| formula | symmetry | functional | E_form [eV per atom] |
|---|---|---|---|
| tetragonal Nb3W4Mo | No. 99 | MACE-MPA-0 (machine-learned potential) | 0.0 |